otherwise H-covered Si(110), reaction Sb(CH3)3(g) → Sb(CH3)2* + CH3* (dissociative adsorption) at two bonded surface atoms (bare Si and bare Si), 1.25 nm² cell; HSE06-D3(BJ)//r2SCAN+rVV10 with a CCSD(T) cluster correction (remark: not checked against measurements); adsorption energy before reaction (negative if bound): -1.39 eV; product energy referenced to the separated reactants: -2.76 eV
α-cristobalite SiO<sub>2</sub>(101) with 4.9 Q3 silanols (single Si-OH) per nm², reaction O-Zr(C5H5)(NMe2)2* + O3 → O-Zr(C5H5)(NMe2)(NMeCH2-OOOH)* (oxidant's insertion; following O-H* + ZrCp(NMe2)3 → O-Zr(C5H5)(NMe2)2* + HNMe2; the grafted Zr is bonded to one O of the surface), 1.63 nm² supercell; RPBE//r2SCAN+rVV10 (remark: not checked against measurements; an electron probably moves on adsorption; the surface has already gained unpaired spins); adsorption energy before reaction (negative if bound): -0.06 eV